{"formula": "initially bare Cu(110), then modified (added Br: 2.8 per nm²)", "case": "recoil ejection of Br from the surface, kick along the outward normal to the Br atom, which has 2 Br-Cu bonds to the surface and is outermost, 0.72 nm² cell at 0 K, one trajectory after a recoil of 3.941 eV", "xc": "r2SCAN molecular dynamics", "normal component of the Br kinetic energy after 17.18 fs [eV]": 3.31, "normal component of the Br kinetic energy after 37.69 fs [eV]": 2.32, "normal component of the Br kinetic energy after 62.6 fs [eV]": 1.52, "normal component of the Br kinetic energy after 87.82 fs [eV]": 1.08, "normal component of the Br kinetic energy after 123.06 fs [eV]": 0.79, "normal component of the Br kinetic energy after 158.93 fs [eV]": 0.67}
{"formula": "single Ar atom on free-standing monolayer 1H-MoS2 with two S vacancies, one per face, as close together as possible", "xc": "RPBE-D3(0) on r2SCAN+rVV10 geometries", "remark": "r2SCAN+rVV10 missed its lab check on the few such cases measured", "physisorption energy (negative if bound) [eV]": -0.134}
{"formula": "scission of Ti(C6H6)2* into Ti(C6H6)* and C6H6* on Si-terminated TiSi2 (111) in the C54 structure, precovered with 13.2 H atoms per nm²", "case": "simulation cell of 1.82 nm² in the surface plane", "xc": "optB88-vdW//rev-vdW-DF2", "remark": "the same calculation in rev-vdW-DF2 missed its lab check on clean surfaces' barriers; the layer has a lower arrangement that the search missed; the surface itself rearranges; counts from the reactant's rearranged layer; the search may have missed a lower arrangement of the layer; may include a further rebuilding of the surface; DFT didn't follow the whole path; the saddle is mainly another motion than the bond's breaking; it binds differently on the clean surface; the clean surface's value is doubtful", "change in apparent activation energy relative to the clean surface, both measured from the gas phase [eV]": 0.09}
{"formula": "pristine Co(0001)", "case": "surface Co atom (bonded to 9 Co, and to O and Cl of the adsorbate; 0.2 Å above the adsorbate-free surface's top heavy atom) beside intact adsorbed MoOCl4, at a coverage of 1.19/nm²", "xc": "PBEsol ΔSCF on r2SCAN+rVV10 geometries", "remark": "its lab check passed, but had no case like this; its calibration, in a metal, may not carry over; at best metastable, as a reacted form is lower; about the mean of a spin-split line", "Co 2p3/2 core-level binding energy (CLBE, Fermi-level reference, aligned to one measured peak) [eV]": 778.17}
{"formula": "aqueous oxidation of the SiF2-Si back bond at an edge site of an H-capped Si10 cluster modelling silicon (100), by H2O2 with NH3", "case": "multi-step oxidation pathway, 3 extra explicit waters, 1 mol L⁻¹ pre-associated etchant", "xc": "PBE0-D3(BJ)/SMD//B3LYP-D4", "remark": "this method missed its lab check", "overall free-energy barrier ΔG‡ (25 °C, largest climb from the reactants or any earlier minimum) [kJ/mol]": 40.3, "decadic logarithm of the Eyring–Polanyi rate per bond in s⁻¹ at 25 °C with the pre-formed etchant complex at 1 mol dm⁻³": 5.7}
{"formula": "otherwise H-terminated Ge(001)-(2×1)", "case": "reaction SiH2Cl* + H* → SiH2* + HCl(g) (elimination from an adsorbed fragment; the group's Cl leaves with the other site's H) at the two atoms of one dimer (Ge-SiH2Cl and Ge-H), 2.56 nm² slab cell", "xc": "r2SCAN+rVV10", "R(Cl-H) in the transition-state geometry, new bond [Å]": 1.35, "transition-state interatomic distance of the Si–Cl bond broken in the reaction [Å]": 2.95, "transition-state interatomic distance of the Ge–H bond broken in the reaction [Å]": 2.34, "lower bound on the magnitude of the imaginary frequency at the transition state [cm⁻¹]": 153}
{"formula": "a-SiO2 surface at a coverage of 4.1 OH/nm²", "case": "gain peak (mostly the bend of OH bonded to Si) in the infrared difference spectrum (after less before, reacting groups only, field normal to the surface, 20 cm-1 line width) of the step (O)2Hf(NEtMe)2* + H2O → (O)2Hf(NEtMe)(OH)* + HNEtMe (earlier: Hf(NEtMe)4 binds at O-H and loses NEtMe as HNEtMe, then the grafted group loses NEtMe as HNEtMe to another O-H), lateral cell size 1.5 nm²", "xc": "r2SCAN+rVV10", "remark": "not checked against measurements; one small patch, and a learned potential made the glass; the product may have lower forms", "gain in integrated IR intensity per cell, taken as that of one line of matching height [km/mol]": 30}
{"formula": "6-atom Sb nanocluster on a bare rutile TiO2(110) support", "case": "lowest-lying isomer found, unreacted with the support", "xc": "r2SCAN+rVV10", "remark": "this method missed its lab check; depends on the slab's thickness", "Eb/n relative to isolated adatoms (positive = attractive) [eV]": 1.19, "energy required to detach a single atom from the cluster onto the bare surface as an isolated adatom [eV]": 1.18, "binding energy per atom relative to free atoms (positive = bound) [eV]": 2.50, "binding energy relative to separate adsorbed clusters of 4 and 2 atoms (positive if bound) [eV]": 1.13, "binding energy relative to separate adsorbed clusters of 3 and 3 atoms (positive if bound) [eV]": 0.60}